Relaxed structures from a DFT study of gaseous Te(OH)(OtBu); name: (tert-butoxo)(hydroxo)tellurium

They can include metastable forms and fragments. An ion may have rearranged or come apart. Learned potentials proposed many of the starting structures.

The neutral form of Te(OH)(OtBu) (4 C, 10 H, 2 O and 1 Te atoms, singlet), relaxed in ωB97X-D3(BJ):
17
pbc="F F F"
Te 0.518 -0.968 2.454
O -0.309 -2.665 1.967
H -1.155 -2.746 2.425
C 0.087 -0.959 -0.859
C -0.018 0.38 -0.129
C -1.119 1.246 -0.74
C 1.319 1.12 -0.134
O -0.457 0.177 1.242
H 0.869 -1.594 -0.414
H -0.867 -1.502 -0.805
H 0.344 -0.795 -1.918
H -2.083 0.718 -0.701
H -0.888 1.48 -1.791
H -1.216 2.189 -0.182
H 1.233 2.068 0.418
H 1.634 1.344 -1.166
H 2.107 0.507 0.332

The cation of Te(OH)(OtBu) (4 C, 10 H, 2 O and 1 Te atoms, charge +1, doublet), relaxed in ωB97X-D3(BJ):
17
pbc="F F F"
Te 0.779 -1.075 2.226
O -0.496 -2.049 3.202
H -1.388 -2.047 2.809
C 0.14 -0.889 -1.336
C -0.007 0.218 -0.302
C -1.137 1.182 -0.626
C 1.309 0.939 -0.031
O -0.449 -0.449 0.969
H 0.933 -1.601 -1.054
H -0.806 -1.438 -1.454
H 0.41 -0.453 -2.309
H -2.088 0.64 -0.735
H -0.92 1.692 -1.576
H -1.247 1.942 0.161
H 1.206 1.671 0.787
H 1.633 1.488 -0.927
H 2.128 0.228 0.194

The anion of Te(OH)(OtBu) (4 C, 10 H, 2 O and 1 Te atoms, charge -1, doublet), relaxed in ωB97X-D3(BJ):
17
pbc="F F F"
Te -0.954 1.329 -2.087
O -2.339 1.612 -3.689
H -2.416 2.565 -3.809
C -1.013 -0.65 0.878
C 0.34 -0.042 0.46
C 1.163 0.273 1.724
C 1.111 -1.059 -0.404
O 0.153 1.163 -0.228
H -1.613 -0.874 -0.017
H -0.883 -1.58 1.463
H -1.572 0.078 1.49
H 1.356 -0.631 2.331
H 2.128 0.719 1.434
H 0.622 1.008 2.342
H 0.54 -1.28 -1.32
H 2.081 -0.627 -0.705
H 1.296 -2.004 0.138
